Crystal, System, Theory, Remark, Harmonic frequency ω [cm-1]
α-cristobalite SiO2(101) with a single-silanol density of 4.9 nm⁻², "band of the bend of OH bonded to Hf and Si (the lower in wavenumber of 2 such; one mode per cell) at the reacting site after the step Ta-O-H* + HfCl4 → Ta-O-HfCl3* + HCl (earlier: TaCl5 binds at O-H and loses Cl as HCl, then H2O replaces the grafted group's Cl with OH, releasing HCl (four times)), 1.6 nm² cell", rev-vdW-DF2, "such values missed their lab check in r2SCAN+rVV10; the product may have lower forms; less sure, as it couples to atoms that were held", 538